Computed values

Q: What does r2SCAN give for rhombohedral Zr4C2Bi [R-3m, #166]?
A: The average Bader charge of Zr is 1.34 e, the average Bader charge of C is -2.24 e and the average Bader charge of Bi is -0.89 e.

Task: estimate the r2SCAN result for tetragonal Zr8Pd3Zn [P4/mmm, #123] (remark: metallic, and in good metals electrons carry most of the heat).
Answer: Pugh's ratio B/G 2.43, longitudinal sound velocity vL 4.96 km s⁻¹, transverse sound velocity 2.56 km s⁻¹, average speed of sound 2.87 km s⁻¹, θD 314 K and amorphous limit of the lattice thermal conductivity 0.76 W/m-K

Q: What does r²SCAN shifted to the HSE06 gap give for rhombohedral SrPtF6 [R-3m, #166]?
A: The real part of the refractive index at 589 nm with the electric field perpendicular to c is 1.66 and the refractive index along the c axis at 589 nm is 1.75.

Q: What does r2SCAN give for orthorhombic La3AlGe [Fmmm, #69]?
A: The ε1 at 633 nm is 0.98 and the imaginary part of the dielectric function at 633 nm is 24.